First-principles data

Compound  Symmetry  Theory  Result
NaFeI$_{4}$ (sodium iron iodide)  I-4  r2SCAN+U+rVV10 shifted to the HSE06 gap  n$_{∞}$ 2.01; optical permittivity ε$_{opt}$ 4.05; index of refraction at 589 nm 2.29; Δn(λ → ∞) 0.030; birefringence value (Δn) at λ = 589 nm 0.044; E$_{onset}$ (direct absorption, α = 1/μm) 2.43 eV
Au5Zn5Ga2  P-1  r2SCAN  calculated band gap E$_{g}$ 0.00 eV
CaMnIn$_{4}$O$_{8}$ (calcium manganese indium oxide)  R3m  r2SCAN+U  bulk elastic modulus 142 GPa
Bi2CuScSe5  Cmc21  r2SCAN+rVV10  calculated E$_{g}$ (direct) 0.73 eV; calculated E$_{gap}$ with SO coupling 0.47 eV
Ca$_{4}$Na$_{3}$O$_{15}$P$_{3}$Te  P6$_{3}$  r2SCAN  rate of change of the band gap with pressure -1.8 meV/GPa; calculated band gap volume deformation potential 0.12 eV; calculated hydrostatic deformation potential of the lowest direct gap (dE/d ln V) 0.22 eV; bulk modulus B 68.5 GPa
Ta-Rh compound Ta$_{4}$Rh$_{3}$  P6/mmm  r2SCAN  unscreened Drude plasma frequency ħω_p 4.30 eV; lowest unscreened intraband plasma energy over electric-field directions 3.94 eV; energy of the lowest plasmon mode 18.42 eV; plasmonic quality factor −ε$_{1}$/ε$_{2}$ at 633 nm 0.02; absorptance averaged over the solar spectrum in the opaque limit 36 %; daylight transmittance of a 10 nm film 13 %
Ba4In3  C2/c  r2SCAN  Ba 5d PDOS at E$_{F}$ (states/eV/Ba atom) 0.77; In 5s PDOS at E$_{F}$ (states/eV/In atom) 0.040; In 5p PDOS at E$_{F}$ (states/eV/In atom) 0.74
Ti$_{6}$GaP$_{2}$ (titanium gallium phosphide)  P-62m  r2SCAN  n(P 3p) per atom summed over filled states 3.9; occupied P 3p band center relative to the Fermi level -4.15 eV